Computed values

Bi2Sb2S3Te3 (Cm) (under biaxial strain of +1% in the (010) plane) was studied in PBE+D3(BJ), where its volume per atom equals 29.0 Å³ per atom.
Within GGA-PBE, InGa2P3 (P3m1) (under 1.5 GPa) is found to have a volume per atom of 22.6 Å³ per atom.
YLuAl2O6 (P-3m1) was studied in GGA-PBE, where its volume per atom equals 11.8 Å³ per atom.
LaHf2TaO8 (I-4) was studied in GGA-PBEsol, where its volume per atom equals 12.1 Å³ per atom.
Ba2BiTaO6 (R-3) (-1% uniaxial strain along [1-100]) was studied in GGA-PBE (remark: doubtful: the cells may differ in a second way, such as a distortion that only some of them made, so their differences needn't come from the stated change), where its volume per atom equals 16.1 Å³ per atom.
Within GGA-PBE, Pb4SnSeTe4 (Imm2) (-1.2% [001] uniaxial strain) is found to have a volume per atom of 33.7 Å³ per atom.
Within SevenNet-0 (machine-learned potential), Sr2FeVO6 (P4/mmm) is found to have a volume per atom of 12.1 Å³ per atom.
Within GGA-PBEsol, TaWMo3N5 (P3m1) is found to have a volume per atom of 10.1 Å³ per atom.
Within GGA-PBEsol, HfNbC2 (R-3m) is found to have a volume per atom of 11.6 Å³ per atom.
TaSbO5 (Cmmm) was studied in GGA-PBE, where its volume per atom equals 19.0 Å³ per atom.
Ge2HfZrO6 (R3m) (under 6 GPa) was studied in PET-OMAD-S (machine-learned potential), where its volume per atom equals 13.3 Å³ per atom.
Within PBE+D3, CuAsBr4 (C2/m) (at 1 GPa) is found to have a volume per atom of 25.4 Å³ per atom.
Pb3Si (P-4m2) was studied in PET-OMAD-S (machine-learned potential), where its volume per atom equals 35.3 Å³ per atom.
Within MACE-MPA-0 (machine-learned potential), stannite-type Cu2HgSiTe4 is found to have a volume per atom of 29.1 Å³ per atom.
In4PAs2Sb (Amm2) (+0.8% [010] uniaxial strain) was studied in MACE-MPA-0 (machine-learned potential), where its volume per atom equals 30.5 Å³ per atom.
BaPbHf2O6 (P4/mmm) was studied in PET-OMat-S+D3(BJ) (machine-learned potential), where its volume per atom equals 14.4 Å³ per atom.